Computed values

[r2SCAN+rVV10] Si(100)-(2×1), with one H on each dimer atom, band of the symmetric C-H stretch of CH3 bonded to Si (3 modes per cell) at the reacting site after the step Si-H* + SiMe3(NMe2) → Si-SiMe3* + HNMe2, 1.2 nm² cell (remark: the product may have lower forms): intensity-weighted harmonic frequency ΣI_iω_i/ΣI_i = 3009 cm^-1, anharmonic wavenumber estimated from a Morse potential = 2880 cm^-1, harmonic frequency of the deuterated isotopologue (D replacing H) = 2161 cm^-1
[DFT (PBEsol)] amorphous SiO2 with 4.1 OH per nm², band of the bend of OH bonded to Si (mixed with the Si-O stretch of OH bonded to Si; motion of the slab's own bonds; the lower in wavenumber of 2 such; one mode per cell) at the reacting site before the step O-SiHCl2* + H2O → O-SiHCl(OH)* + HCl (earlier: SiHCl3 binds at O-H and loses Cl as HCl), 1.5 nm² cell (remark: such values missed their lab check in r2SCAN+rVV10; one small patch, and a learned potential made the glass): harmonic normal-mode frequency = 1062 cm^-1